Calculated properties

Crystal & Symmetry & Case & Functional & Optical constant n of the film at a wavelength of 193 nm & Imaginary part of the film's refractive index at 193 nm \\
\hline
orthorhombic InRhO$_3$ & Pnma & gap: HSE06, wavelength: 193, period: 100, width: 30, height: 150 & r²SCAN with the gap of HSE06, with independent particles & 2.32 & 1.58 \\
monoclinic antimony(III) oxyfluoride & P2$_1$/c & gap: HSE06, wavelength: 193, period: 100, width: 30, height: 150 & r²SCAN+D4 with the gap of HSE06, with independent particles & 2.28 & 0.77 \\
monoclinic KNi$_2$Ir$_3$S$_8$ & C2/m & gap: HSE06, wavelength: 193, period: 100, width: 30, height: 150 & r²SCAN, with independent particles & 2.20 & 1.47 \\
double perovskite BYNO & - & gap: HSE06, wavelength: 193, period: 100, width: 30, height: 150 & r²SCAN with the gap of HSE06, with independent particles & 2.31 & 1.21 \\
Nd2WO6 & P212121 & gap: HSE06, wavelength: 193, period: 100, width: 30, height: 150 & r²SCAN with the gap of HSE06, with independent particles & 2.33 & 1.24 \\
orthorhombic Ti$_3$Ta$_2$V$_4$WO$_{20}$ & Cmmm & gap: own, wavelength: 193, period: 100, width: 30, height: 150 & r²SCAN+U, with independent particles & 2.09 & 1.10 \\
trigonal Rh$_{13}$Ag$_3$In$_{14}$ & P$\bar{3}$m1 & gap: HSE06, wavelength: 193, period: 100, width: 30, height: 150 & r²SCAN, with independent particles & 2.29 & 1.91 \\
tetragonal FePdSe & P4/nmm & gap: HSE06, wavelength: 193, period: 100, width: 30, height: 150 & r²SCAN, with independent particles & 1.66 & 1.29 \\
NaSrCaGeN3 & C2/m & gap: G0W0, wavelength: 193, period: 100, width: 30, height: 150 & r²SCAN with the gap of G₀W₀@r²SCAN, with independent particles & 2.32 & 1.20 \\
tetragonal SrMg$_2$Ga$_2$N$_4$ & P4/m & gap: HSE06, wavelength: 193, period: 100, width: 30, height: 150 & r²SCAN with the gap of HSE06, with independent particles & 2.33 & 1.13 \\
monoclinic gallium vanadate & P2/c & gap: HSE06, wavelength: 193, period: 100, width: 30, height: 150 & r²SCAN with the gap of HSE06, with independent particles & 2.19 & 1.18 \\
monoclinic Pd$_{12}$O$_6$BrCl$_{11}$ & C2 & gap: HSE06, wavelength: 193, period: 100, width: 30, height: 150 & r²SCAN with the gap of HSE06, with independent particles & 2.16 & 1.16 \\
Cu2V2O7 & P21/c & gap: HSE06, wavelength: 193, period: 100, width: 29, height: 150 & r²SCAN+U with the gap of HSE06, with independent particles & 2.25 & 1.18 \\
trigonal CdZrTe$_2$I$_2$ & P$\bar{3}$m1 & gap: HSE06, wavelength: 193, period: 100, width: 30, height: 150 & r²SCAN+D4 with the gap of HSE06, with independent particles & 2.10 & 1.54 \\
monoclinic CsGaSe$_2$ & C2/c & gap: G0W0, wavelength: 193, period: 100, width: 30, height: 150 & r²SCAN with the gap of G₀W₀@r²SCAN, with independent particles & 2.82 & 1.16 \\
Ni2FeS3 & Pnma & gap: HSE06, wavelength: 193, period: 100, width: 30, height: 150 & r²SCAN, with independent particles & 2.31 & 1.51 \\